Calculated properties

| crystal | symmetry | system | method | remark | result |
|---|---|---|---|---|---|
| orthorhombic Sr2PO3N | Pnma | p-type carriers | r²SCAN+SOC | - | maximum power factor divided by relaxation time at 300 K 15 ×10¹⁰ W/(m K² s); maximum power factor divided by relaxation time at 600 K 24 ×10¹⁰ W/(m K² s); maximum power factor divided by relaxation time at 900 K 31 ×10¹⁰ W/(m K² s) |
| monoclinic BiInS2 | C2/m | p-type carriers | HSE06+SOC | - | maximum power factor divided by relaxation time at 300 K 1.8 ×10¹⁰ W/(m K² s); maximum power factor divided by relaxation time at 600 K 5.2 ×10¹⁰ W/(m K² s); maximum power factor divided by relaxation time at 900 K 8.2 ×10¹⁰ W/(m K² s) |
| trigonal MgZn2P2 | P-3m1 | p-type carriers | HSE06+SOC | - | maximum power factor divided by relaxation time at 300 K 13 ×10¹⁰ W/(m K² s); maximum power factor divided by relaxation time at 600 K 31 ×10¹⁰ W/(m K² s); maximum power factor divided by relaxation time at 900 K 55 ×10¹⁰ W/(m K² s) |
| Ta2NiS5 | Cmcm | electrons | HSE06+SOC | - | maximum power factor divided by relaxation time at 300 K 21 ×10¹⁰ W/(m K² s); maximum power factor divided by relaxation time at 600 K 34 ×10¹⁰ W/(m K² s); maximum power factor divided by relaxation time at 900 K 47 ×10¹⁰ W/(m K² s) |
| tetragonal Al2SbP | I-42d | p-type carriers | r²SCAN+SOC | - | max. power factor/τ (Seebeck magnitude ≥ 100 μV/K, T = 300 K) 11 ×10¹⁰ W/(m K² s) |
| rhombohedral barium carbonate | R3m | CB electrons | r²SCAN+SOC | - | maximum power factor divided by relaxation time at 300 K 6.9 ×10¹⁰ W/(m K² s); maximum power factor divided by relaxation time at 600 K 16 ×10¹⁰ W/(m K² s); maximum power factor divided by relaxation time at 900 K 28 ×10¹⁰ W/(m K² s) |
| monoclinic Cu2In2TeS3 | C2 | CB electrons | r²SCAN+SOC | The undoped crystal's own electrons and holes change the coefficient by 10 μV/K or more up to 10¹⁸ per cm³ at 600 K and up to 10¹⁹ at 900 K, and the second set's often at heavier doping and lower temperature too. Those values hang on the gap, and on giving electrons and holes the same relaxation time. r2SCAN usually makes a gap too narrow. HSE06 gives these bands a gap of 1.01 eV | maximum power factor divided by relaxation time at 300 K 1.0 ×10¹⁰ W/(m K² s); maximum power factor divided by relaxation time at 600 K 2.9 ×10¹⁰ W/(m K² s); maximum power factor divided by relaxation time at 900 K 5.8 ×10¹⁰ W/(m K² s) |
| β-Mg2P2O7 | C2/m | holes | r²SCAN+SOC | - | maximum power factor divided by relaxation time at 300 K 9.0 ×10¹⁰ W/(m K² s); maximum power factor divided by relaxation time at 600 K 18 ×10¹⁰ W/(m K² s); maximum power factor divided by relaxation time at 900 K 24 ×10¹⁰ W/(m K² s) |